DFT results

- Ga<sub>2</sub>Te<sub>5</sub> (digallium pentatelluride) in I4/m, #87: r2SCAN Hill-averaged shear modulus G<sub>H</sub> 17.89 GPa, Hill-averaged Young's modulus 40.75 GPa, elastic stiffness constant C<sub>11</sub> 41.59 GPa, elastic stiffness constant C<sub>12</sub> -3.34 GPa, elastic stiffness constant C<sub>13</sub> 9.44 GPa, elastic stiffness constant C<sub>33</sub> 65.17 GPa